Computed values

Cd-substituted wurtzite ZnS (4.17% cation-site substitution), fully relaxed Zn46Cd2S48 supercell, one special quasi-random structure | r2SCAN+rVV10 | mean Born effective charge of Zn (perpendicular to c) 1.93 e | mean Born effective charge of Zn (along c) 2.02 e | mean Born effective charge of Cd (perpendicular to c) 2.02 e | mean Born effective charge of Cd (along c) 2.13 e | mean Born effective charge of S (perpendicular to c) -1.93 e | mean Born effective charge of S (along c) -2.03 e